Calculations on intermetallic Sr3Pt2Zn3(041) surface in Cmcm, no. 63 with r²SCAN yield a specific surface energy of 0.59 J/m².
Calculations on the (100) surface of Zr4PtGa in P4/mcc with r²SCAN yield a specific surface energy of 1.98 J/m².
With r²SCAN, we obtain for the (11-20) surface of BaHgO2 in R-3m a specific surface energy of 0.43 J/m².
With r²SCAN, we obtain for a (110) slab of iridium vanadium oxide IrVO5 in C2/c, no. 15 a specific surface energy of 0.86 J/m².
With r²SCAN, we obtain for a (001) slab of titanium gallium aluminum germanide Ti4Ga2AlGe5 in I-4m2, no. 119 a specific surface energy of 1.48 J/m².
With r2SCAN+rVV10, we obtain for the (150) surface of CsTmZnTe3 in Cmcm a specific surface energy of 0.37 J/m².
Calculations on a (210) slab of sodium cobalt fluoride Na6CoF8 in Fm-3m, no. 225 with r²SCAN yield a specific surface energy of 0.61 J/m².
Calculations on C16MoO48Ti7(-111) surface in P-1, no. 2 with r²SCAN yield a specific surface energy of 0.52 J/m².
With r²SCAN, we obtain for intermetallic Li12Ag6In(21-31) surface in R-3, no. 148 a specific surface energy of 0.71 J/m².
Calculations on the (201) surface of Mg2Pd5Sn in Pbam with r²SCAN yield a specific surface energy of 1.31 J/m².
Calculations on the (10-17) surface of TlBiTe2 in R-3m with r2SCAN+rVV10 yield a specific surface energy of 0.36 J/m².
Calculations on a (02-21) slab of MgHfO3 (magnesium hafnate) in R3c, no. 161 with r²SCAN yield a specific surface energy of 1.99 J/m².